Calculated properties

formula	case	functional	remark	segregation energy at the most stable site, relative to an interstitial site in bulk NiSi2 (negative = favourable) [eV]
N atom in an interstitial site at the Σ11 (113) symmetric tilt grain boundary with tilt axis [1-10] in fluorite NiSi2	1 solute atom per 0.72 nm²	RPBE	not checked against measurements	-1.55